Within PET-MAD-S 1.6+D3(BJ) (machine-learned potential), a freestanding sheet of BiSbS3 in C2/m, monoclinic (2-layer stack) is found to have a cleaving energy of 0.3 J/m2. Within SevenNet-l3i5 (machine-learned potential), ScCoPdAl in F-43m, cubic is found to have a bulk modulus of 146 GPa. NaSO2Br in P21/m was studied in DFT-PBEsol (remark: doubtful), where its conduction-band effective mass equals 0.70 mₑ. GeSbTe in Pnna, orthorhombic was studied in rev-vdW-DF2, where its mean atomic volume equals 33 Å^3/atom. Neutral Ta on the vanadium site in Ta2VRu5 in Pbam, orthorhombic (32-atom simulation cell) was studied in hybrid DFT (HSE06), where its density of states N(E) averaged over approximately E_F ± 0.4 eV equals 0.313 states/eV per atom. Within vdW-DF2, Sn replacing Ga (14-fold site) in Rh2NiGa3 in P4/mmm, tetragonal (on 1 of 12 sublattice sites) (remark: doubtful: it includes the strain energy of another functional's geometry) is found to have a substitution energy E_sub of 1.1 eV. A (100)-oriented surface of NbAu4 in I4/m, tetragonal (9.6 Å thick) was studied in r²SCAN+D3(BJ)+SOC, where its computed energy gap equals 0.0 eV. Within hybrid DFT (HSE06), the (010) surface of Cd2HgZn2S5 in Cm (6.0 Å film) is found to have a computed smallest direct gap of 2.669 eV. Within r²SCAN+D3(BJ), I replacing Se (site 4 of 5) in ordered Hf0.8Zr0.2SSe in P3m1, trigonal (on 1 of 15 sublattice sites) (remark: doubtful) is found to have a net μ_spin per cell of 0.488 μB and a largest local magnetic moment (spin contribution) of 0.074 μB. ordered In0.25Al0.75N in Cmmm, orthorhombic was studied in B3PW91, where its computed max. energy gap near E_F equals 4.776 eV and its computed energy of the lowest unoccupied state relative to the highest occupied state equals 4.776 eV. Within hybrid DFT (HSE06), TaRh in P4/nmm is found to have a density of states N(E) averaged over approximately E_F ± 0.4 eV of 0.640 states/eV per atom. Neutral Cr on the Ga site in CrGa4 in Im-3m, cubic (25-atom simulation cell) was studied in DFT (r2SCAN) (remark: doubtful), where its mean radial displacement of the defect's first coordination shell (positive outward) equals 0.037 angstrom and its largest atomic shift in the host crystal equals 0.039 angstrom. W4B3 in C2/m was studied in PET-OMat-S (machine-learned potential) (remark: without LO-TO splitting), where its maximum zone-center phonon frequency (no LO-TO splitting) equals 739 1/cm. Li substituting for Zn in ScZr2Rh4Zn in R-3m (1 in 4) was studied in PET-MAD-S 1.6 (machine-learned potential), where its substitution energy E_sub equals 0.3 eV. A (100)-oriented surface of TaNb2Ge2 in P4/mbm, tetragonal (6.8 Å thick) was studied in WC (remark: doubtful: it includes the strain energy of another functional's geometry), where its specific surface energy equals 2.4 J/m2. Within DFT-PBEsol, a neutral H interstitial in nordenskiöldine (CaB2SnO6) (40-atom simulation cell) (remark: doubtful: the result may have an error that comes from the set-up or the analysis) is found to have a largest local magnetic moment (spin contribution) of 0.136 μB. Within vdW-DF, W6PtAl in Pm-3, cubic is found to have a density of states N(E) averaged over approximately E_F ± 0.4 eV of 0.517 states/eV per atom. In substituting for Ge in GeSi5 in P2 (1 in 8) was studied in DFT-PBEsol, where its computed max. energy gap near E_F equals 0.242 eV and its computed energy of the lowest unoccupied state relative to the highest occupied state equals 0.000 eV. Within hybrid DFT (HSE06), a neutral O vacancy in CeO in Fm-3m (32-atom cell) is found to have a density of states N(E) averaged over approximately E_F ± 0.4 eV of 0.499 states/eV per atom. A (100) surface slab of Y2HfGa2 (slab thickness of about 14 Å, indexed in the ordered cell, Ga atoms nearest the surface replaced with In) was studied in HSE03, where its computed energy gap equals 0.0 eV. Within hybrid DFT (HSE06), a freestanding sheet of ZnIn2S4 (zinc thioindate) is found to have a computed energy of the lowest unoccupied state relative to the highest occupied state of 0.317 eV. Neutral Nb on the Mo site in NbMo2Si6 in C222, orthorhombic (36-atom supercell, elemental reference states) was studied in AM05 (remark: doubtful: it includes the strain energy of another functional's geometry), where its formation energy equals -0.3 eV. Within DFT-PBEsol, LaOsGe3 in I4mm, tetragonal is found to have a mean atomic volume of 20 Å^3/atom. Within hybrid DFT (HSE06), Ba3Sr2In4 in P-3m1 is found to have a density of states N(E) averaged over approximately E_F ± 0.2 eV of 0.633 states/eV per atom. Within DFT-PBEsol, AuAg2In in I4/mmm, tetragonal is found to have a formation energy per atom of -0.1 eV atom⁻¹. Within DFT-PBEsol, Nb substituting for Zr in Hf2ZrFe9 in R-3m (1 in 4) is found to have a density of states N(E) averaged over approximately E_F ± 0.4 eV of 1.103 states/eV per atom, a spin polarization around the Fermi energy of -11.06 %, a net μ_spin per cell of 49.15 μB and a largest local magnetic moment (spin contribution) of 1.710 μB. A freestanding sheet of ordered GeS0.25Se0.75 in P2_1/m, monoclinic (3-layer stack) was studied in hybrid DFT (HSE06), where its E_vac − E_CBM equals 3.4 eV. Within PET-OMat-S+D3(BJ) (machine-learned potential), ordered In0.5Ga0.5S0.5Se0.5 in R3m, rhombohedral is found to have a bulk modulus of 31 GPa. Within vdW-DF-cx, VNbW2O10 in P4mm, tetragonal (remark: doubtful) is found to have a largest local magnetic moment (spin contribution) of 0.660 μB. A (100)-oriented surface of ScPt2Si2 in P4/nmm, tetragonal (11.6 Å thick) was studied in DFT (r2SCAN), where its computed energy gap equals 0.0 eV. A (10-10)-oriented surface of Ta2RuN3 in P-62m, hexagonal (17.7 Å thick) was studied in optB88-vdW, where its density of states N(E) averaged over approximately E_F ± 0.2 eV equals 0.578 states/eV per atom. Within DFT (LDA), a neutral Mo self-interstitial in Mo2VReTe8 in Imm2, orthorhombic (24-atom simulation cell) (remark: doubtful: the moment doesn't fit the electron count, so bands are partly filled on this k-mesh) is found to have a net μ_spin per cell of 0.912 μB and a largest local magnetic moment (spin contribution) of 0.845 μB.